Ag1 O2 (space group Fd3̄m) by vdW-DF2 (remark: doubtful) → DOS near E_F (about ±0.4 eV) 1.152 states/eV per atom